DFT results

3C-GaP by RPBE+D3 -> calculated VBM–CBM gap 1.68 eV; vs lab value: band gap 2.26 eV (zinc blende, indirect)